Calculated properties

GGA-PBE gives InAlN2 (Pmc21) (+2.4% biaxial strain in the (001) plane, other dimensions held) a nearest-neighbor distance averaged over all atoms of 2.002 Å, a shortest Al–neighbor distance in the first coordination shell of 1.918 Å and a maximum distance from Al to its first-shell neighbors of 1.986 Å.